First-principles data

Q: What does r2SCAN+rVV10 give for Zn₃Ca₃Te₂O₁₂ in #230?
A: The volumetric mass density is 5.16 g/cm3, the signed distance to the hull of all other phases (positive above) is -57 meV per atom and the cohesive energy per atom is 4.71 eV per atom.

Task: estimate the r²SCAN result for Y2HfGeN2 in P63/mmc.
Answer: volumetric mass density 7.82 g/cm3, signed distance to the hull of all other phases (positive above) 172 meV per atom, cohesive energy per atom 6.15 eV per atom and DOS(EF) 0.31 per eV per atom

Q: What does r²SCAN give for PaNTe in #129?
A: The volumetric mass density is 9.02 g/cm3, the signed distance to the hull of all other phases (positive above) is -176 meV per atom and the cohesive energy per atom is 6.22 eV per atom.

Task: estimate the PBEsol result for Pa₃TlO₈ in #166.
Answer: volumetric mass density 9.59 g/cm3 and signed distance to the hull of all other phases (positive above) 48 meV per atom

Q: What does r²SCAN give for Nd2MgNiO6 in P21/c?
A: The volumetric mass density is 6.96 g/cm3 and the signed distance to the hull of all other phases (positive above) is -40 meV per atom.

Task: estimate the r²SCAN result for Al₂Ir₃Os₂ZrHf₂LiSi in #44.
Answer: volumetric mass density 13.57 g/cm3 and cohesive energy per atom 6.61 eV per atom

Q: What does r²SCAN give for NbAlSr₂O₆ in #225?
A: The volumetric mass density is 5.50 g/cm3, the signed distance to the hull of all other phases (positive above) is -47 meV per atom and the cohesive energy per atom is 6.36 eV per atom.

Task: estimate the r2SCAN+rVV10 result for CaFe2O4-type La₂BaO₄.
Answer: volumetric mass density 6.45 g/cm3, signed distance to the hull of all other phases (positive above) -12 meV per atom and cohesive energy per atom 6.65 eV per atom

Task: estimate the r²SCAN result for Ga₂Zr₉C₆ in #10.
Answer: volumetric mass density 6.42 g/cm3, signed distance to the hull of all other phases (positive above) 32 meV per atom, cohesive energy per atom 6.92 eV per atom and DOS(EF) 0.33 per eV per atom

Q: What does r2SCAN+rVV10 give for Zr₂Sc₅Pb₂N₆ in #194?
A: The volumetric mass density is 7.05 g/cm3, the cohesive energy per atom is 6.31 eV per atom and the DOS(EF) is 0.15 per eV per atom.

Task: estimate the r2SCAN+rVV10 result for BiNaO₃ in #163.
Answer: volumetric mass density 6.50 g/cm3, signed distance to the hull of all other phases (positive above) 23 meV per atom and cohesive energy per atom 3.73 eV per atom
Experimentally, BiNaO3 (R-3) has a density of 6.5 g/cm³ (given as relative density).

Task: estimate the r²SCAN result for LiCu3 in P63/mmc.
Answer: volumetric mass density 7.10 g/cm3, signed distance to the hull of all other phases (positive above) 29 meV per atom, cohesive energy per atom 3.32 eV per atom and DOS(EF) 0.23 per eV per atom